Computed values

formula & system & method & remark & result \\
\hline
short-circuited Mo(110)/ZrO2(001)/Mo(110) capacitor with a polar Pca2_1 film & thickness 8 cation planes, bcc Mo matched in-plane to the film, ideal abrupt single-domain model, P measured from the cubic fluorite reference, per outermost cation at the top interface 1/2 O taken out and 1/2 F put in, P directed at the top interface & TASK on r2SCAN+rVV10 geometries & not checked against measurements & internal electric field along the film normal (positive along the polarization) 1.1 MV/cm \\
a shorted capacitor of wurtzite Al0.67Sc0.33N (0001) between Pt(111) electrodes & 8 cation planes thick, ordered alloy with zigzag chains of the rarer cation, fcc Pt strained to fit the film, abrupt single-domain model, with Sc in place of all the outermost cations at its top interface, polarized away from the top interface & LDA on r2SCAN+rVV10 geometries & not checked against measurements & internal electric field along the film normal (positive along the polarization) -1.1 MV/cm \\
short-circuited W(110)/ZrO2(001)/W(110) capacitor with a polar Pca2_1 film & 8 cation planes thick, bcc W strained to fit the film, abrupt single-domain model, polarization counted from cubic fluorite, with 1/2 O removed for each outermost cation at its top interface, polarized away from the top interface & PBEsol on r2SCAN+rVV10 geometries & not checked against measurements & internal electric field along the film normal (positive along the polarization) 2.7 MV/cm \\
wurtzite Al0.67Sc0.33N(0001) capacitor with Co(0001) electrodes under short-circuit boundary conditions & t = 8 cation layers, cation-ordered alloy (minority species in zigzag chains), Co (hcp) lattice-matched to the film by straining the metal, abrupt monodomain model & r2SCAN+rVV10 & not checked against measurements; an electrode reconstructed & internal electric field along the film normal (positive along the polarization) 0.7 MV/cm \\
short-circuited Mo(110)/Hf0.5Zr0.5O2(001)/Mo(110) capacitor with a polar Pca2_1 film & 8 cation planes thick, ordered alloy, bcc Mo strained to fit the film, abrupt single-domain model, polarization counted from cubic fluorite, with Zr in place of all the outermost cations at its top interface, polarized away from the top interface & TASK on r2SCAN+rVV10 geometries & not checked against measurements & internal electric field along the film normal (positive along the polarization) -1.8 MV/cm \\
short-circuited TiN(111)/ZrO2(001)/TiN(111) capacitor with a polar Pca2_1 film and Ti-terminated electrodes & 8 cation planes thick, rock-salt TiN strained to fit the film, abrupt single-domain model, polarization counted from cubic fluorite, with 1/2 N added for each outermost cation at its top interface, polarized toward the top interface & TASK on r2SCAN+rVV10 geometries & not checked against measurements & internal electric field along the film normal (positive along the polarization) -2.5 MV/cm \\
short-circuited RhAl(110)/HfO2(001)/RhAl(110) capacitor with a ferroelectric Pca2_1 film & film: 8 cation layers, single domain, electrodes: CsCl-type RhAl strained to film, interfaces: abrupt, polarization reference: cubic fluorite & PBEsol on r2SCAN+rVV10 geometries & not checked against measurements & internal electric field along the film normal (positive along the polarization) 3.5 MV/cm \\
short-circuited Pt(111)/ZrO2(001)/Pt(111) capacitor with a polar Pca2_1 film & monodomain ferroelectric 8 cation layers thick, fcc Pt strained to be commensurate with it, sharp interfaces, zero of polarization at cubic fluorite & r2SCAN+rVV10 & not checked against measurements; the electrode is strained by up to 5.3%; an electrode reconstructed & internal electric field along the film normal (positive along the polarization) 2.3 MV/cm \\
short-circuited TiN(111)/Al0.67Sc0.33N(0001)/TiN(111) capacitor with a wurtzite film and Ti-terminated electrodes & 8 cation planes thick, ordered alloy with zigzag chains of the rarer cation, rock-salt TiN strained to fit the film, abrupt single-domain model, with Al in place of all the outermost cations at its top interface, polarized toward the top interface & RPBE on r2SCAN+rVV10 geometries & not checked against measurements; the electrode is strained by up to 5.6% & internal electric field along the film normal (positive along the polarization) 5.8 MV/cm \\
shorted capacitor of monoclinic (P21/c) Hf0.5Zr0.5O2 (001) between RuAl(110) electrodes & 8 cation planes thick, ordered alloy, clamped to the polar phase's lattice, twofold axis a along the polar phase's long axis, CsCl-type RuAl strained to fit the film, abrupt single-domain model & PBEsol on r2SCAN+rVV10 geometries & not checked against measurements & electric field across the film thickness (magnitude) 0.0 MV/cm \\
short-circuited TaC(111)/Hf0.5Zr0.5O2(001)/TaC(111) capacitor with a polar Pca2_1 film and Ta-terminated electrodes & NaCl-type TaC strained onto a cation-ordered film of 8 cation planes, sharp-interface monodomain model, polarization relative to the cubic CaF₂-type structure & LDA on r2SCAN+rVV10 geometries & not checked against measurements & internal electric field along the film normal (positive along the polarization) 4.1 MV/cm \\
short-circuited W(110)/HfO2(001)/W(110) capacitor with a polar Pca2_1 film & 8 cation planes thick, bcc W strained to fit the film, abrupt single-domain model, polarization counted from cubic fluorite, with 1/2 O added and 1/2 H added for each outermost cation at its top interface, polarized toward the top interface & RPBE on r2SCAN+rVV10 geometries & not checked against measurements & internal electric field along the film normal (positive along the polarization) 1.5 MV/cm \\
short-circuited Mo(110)/HfO2(001)/Mo(110) capacitor with a polar Pca2_1 film & 8 cation planes thick, bcc Mo strained to fit the film, abrupt single-domain model, polarization counted from cubic fluorite, with 1 O added for each outermost cation at its top interface, polarized toward the top interface & LDA on r2SCAN+rVV10 geometries & not checked against measurements & internal electric field along the film normal (positive along the polarization) 0.3 MV/cm \\
short-circuited TiN(111)/Hf0.5Zr0.5O2(001)/TiN(111) capacitor with a polar Pca2_1 film and Ti-terminated electrodes & 8 cation planes across the film, ordered alloy, misfit taken up by straining the rock-salt TiN, abrupt single-domain approximation, P measured from cubic fluorite, 1/2 H inserted per terminal cation at the top interface, downward polarization & LDA on r2SCAN+rVV10 geometries & not checked against measurements; the film became distorted at an interface & internal electric field along the film normal (positive along the polarization) -3.0 MV/cm \\
a shorted capacitor of tetragonal (P4mm) KNbO3 (001) between Fe(001) electrodes & 17 cation planes thick, ending in KO, bcc Fe strained to fit the film, abrupt single-domain model & PBEsol on r2SCAN+rVV10 geometries & not checked against measurements; sensitive to the k-mesh; carriers spilled into the film in r2SCAN+rVV10, so barriers and fields reflect a pinned band edge, not the interface & internal electric field along the film normal (positive along the polarization) -2.2 MV/cm \\
PbTiO3(001) thin-film capacitor (polar tetragonal P4mm phase) with Ni-terminated NiAl(001) electrodes at zero bias (short circuit) & TiO2-terminated bottom, PbO-terminated top, 16 cation monolayers, CsCl-prototype NiAl electrodes strained to match the film, abrupt single-domain supercell, polarization pointing toward the bottom electrode & PBEsol on r2SCAN+rVV10 geometries & not checked against measurements; carriers spilled into the film in r2SCAN+rVV10, so barriers and fields reflect a pinned band edge, not the interface & internal electric field along the film normal (positive along the polarization) -4.0 MV/cm \\
shorted capacitor of tetragonal (P42/nmc) HfO2 (100) between O-ended RuO2(100) electrodes & 8 cation planes thick, clamped to the polar phase's lattice, pseudocubic indices, fourfold axis in the plane along the polar phase's long axis, rutile RuO2 strained to fit the film, abrupt single-domain model & LDA on r2SCAN+rVV10 geometries & not checked against measurements; the film's middle turned polar; an electrode reconstructed & electric field across the film thickness (magnitude) 0.4 MV/cm \\